Calculated properties

[DFT-PBE] strontium metavanadate [Fm-3m]: formation energy = -2.40 eV per atom
[DFT-PBEsol] Ga2Cu2S3Se [C2], ordered, space group C2, 42% unlike pairs: formation energy = -0.57 eV per atom